According to DD-r2SCAN + one-dimensional multiphonon theory with HSE06 coupling, a nearest-neighbor N_i–Ti_Hf pair in m-HfO2 (net spin 1 μB at charge 0 and 0 μB at charge -1) (remark: one charge is never the lowest (negative U); the host also self-traps holes; from an extrapolated curve; other routes probably dominate; depends on where the coupling is taken; such values missed their lab check badly, and real capture can be far faster) has a direct non-radiative multiphonon capture cross-section for holes at 300 K, defect initially in charge state -1 of 1.2e-21 cm².
According to DFT-r2SCAN, an O atom (bonded to 3 In and 1 Zn; 3.15 Å from the defect) at an O vacancy (charge +2; the missing O was bonded to 1 In and 2 Zn; nearest metals Zn at 2.0 Å, Zn at 2.1 Å, In at 2.3 Å, Zn at 3.2 Å and In at 3.6 Å) in non-crystalline In-Zn oxide of metal composition In:Zn = 5:1 (remark: such values missed their lab check; a learned potential made the glass) has a ¹⁷O quadrupolar coupling constant C_Q of 5.17 MHz and an asymmetry parameter of the nuclear quadrupole interaction of 0.53.
At the r2SCAN on HSE06 geometries level, a nearest-neighbor Si_Ga–N_As pair in GaAs (charge 0, spin 1/2, about Cs symmetry, nucleus: Ga with 1 N at 2.16 Å and 3 As at 2.50 to 2.51 Å, 3.34 Å from the atom with the most spin, mean of 2 alike) (remark: this charge is never the stable one; probably depends on the cell's size) shows a site spin magnetisation (Voronoi-cell integration) of 0.067 electrons.
At the harmonic transition-state theory on r2SCAN+rVV10//rev-vdW-DF2 level, the elementary step CoH(PF3)4* → CoH(PF3)3* + PF3* over the Si termination of CoSi2(111) in the presence of preadsorbed cobalt (6.1 atoms/nm²) (1.49 nm² cell) (remark: the same calculation in rev-vdW-DF2 missed its lab check on clean surfaces' barriers; may include the slab's own magnetism; an adsorbed state may be short-lived; the program warned about an electronic state; no saddle, as the path falls straight to the products; may be too fast, as any rise to the separated fragments isn't counted; further bonds break past the saddle) shows a log10 of the forward rate constant in s⁻¹ at 200 °C of 11.5, a log10 of the forward rate constant in s⁻¹ at 300 °C of 11.3 and a log10 of the forward rate constant in s⁻¹ at 400 °C of 11.2.